Within PET-OMat-S (machine-learned potential), Si₄GeC₃ (#215) is found to have a volume of 12.9 Å3/atom.
Within AM05, SbAs₃ (#160) (remark: doubtful: the cell and its end members may not have kept one structure) is found to have an enthalpy of mixing ΔH_mix with respect to pure R3̄m antimony and R3̄m arsenic of 11.50 meV atom⁻¹.
Within optB88-vdW, the HfTaC₂ (101̄0) surface (#166) (5.6 Å film) is found to have an E_vac − E_F of 4.50 eV.
Within DFT (LDA), the ScInN₂ (010) surface (#12) (8.2 Å film) is found to have an E_vac − E_F of 4.59 eV.
the CuAlNCl (112̄0) surface (#156) (8.1 Å film) was studied in SevenNet-l3i5+D3(BJ) (machine-learned potential), where its γ_surf equals 1.10 J m-2.
Within PBE+D3(BJ), a two-dimensional structure of tetragonal copper(I) iodide (5 layers) is found to have a calculated smallest direct gap of 1.593 eV. Experiment gives bulk CuI (γ, zincblende, F-43m) a band gap of 3.12 eV (0 K, direct).
Within optB88-vdW, a slab cut parallel to the (110) plane of CuZnO₂ (about 8 Å thick ({110} on the underlying tetragonal axes), with Mg for the outermost Cu) (remark: doubtful: the run may have ended in a false, metastable or unconverged electronic or spin state) is found to have a net magnetic moment μ of 0.00 μB/atom.
A sheet of Ge4H (with Cl for the outermost H) was studied in WC, where its ionization energy equals 5.52 eV.
Mn substituting for Zn (Mn_Zn) in CdZnTe₂ (#156) (under +2% of biaxial strain in the (0001) plane, 25% Mn) was studied in DFT (PBE), where its M_tot per cell equals 5 μB and its maximum local spin moment equals 4.144 μB.
Within DFT (r2SCAN), Ca3SiN (Pm-3m) is found to have an electronic density of states near the Fermi level (within about 0.4 eV) of 0.661 states/eV per atom, a G_VRH of 42.12 GPa, an E_VRH of 103.1 GPa, an elastic tensor component C11 of 111.2 GPa, an elastic tensor component C12 of 37.70 GPa and an elastic tensor component C44 of 46.14 GPa.
Within BLYP, the CoAuSi₂ (100) surface (#31) (10.5 Å film) is found to have an electronic density of states near the Fermi level (within about 0.2 eV) of 0.519 states/eV per atom.
Within DFT (PBEsol), a neutral Al vacancy (V_Al) (site 3 of 3) in InGa₂Al₃P₆ (#8) (36-atom cell, from the pure elements) is found to have a formation energy E_f of 3.67 eV.